Calculated properties

1. FeCo3B2 [Fmm2]: r2SCAN (remark: doubtful: the cell and its end members may not have kept one structure) ΔH_mix relative to Fe2B (I4/mcm) and Co2B (I4/mcm) -20.57 meV/atom